First-principles data

Calculations on CoFO4S [P-1] (at 300 K) with r2SCAN+U yield a κ_lat of 3.5 W m-1 K-1, a κ_lat without phonon-isotope scattering of 3.5 W m-1 K-1, a phonon thermal conductivity for a grain size of 100 nm of 2.9 W m-1 K-1, a lattice thermal diffusivity α_L of 1.5 mm²/s, a volumetric heat capacity at constant volume of 2.34 MJ/(m³ K) and a heat-capacity-weighted phonon–phonon linewidth in per cent of frequency of 3.0.